Computed values

Compound	Symmetry	System	Method	Calculated HOMO-LUMO energy gap ΔE_HL [eV]
Cd4Zn3S5Te2	R3m, rhombohedral	neutral S vacancy (V(S)) (site 1 of 5), calculated in a cell of 42 atoms	r2SCAN	0.055